First-principles data

compound, space group, case, method, result
titanium tin selenide (TiSnSe4), C2/m, "atomically thin sheet, 4-layer", TM, electron work function 5.84 eV
rhombohedral TaBiBa2O6, -, "La_Ta, 1 of 4 replaced", mTASK, largest single-site spin moment (m_max) 0.217 μB
Ti8N4O, P-4m2, "Cl_N (site 2 of 3), 1 of 8 replaced", r²SCAN, "near-Fermi-level density of states (DOS, window half-width ≈ 0.4 eV) 0.613 states/eV per atom"
Mg-Au-Ag compound Mg2Au2Ag, P4/mbm, "neutral Vac_Au, 30-atom cell, μi = μi(pure element)", r²SCAN, defect formation energy 0.96 eV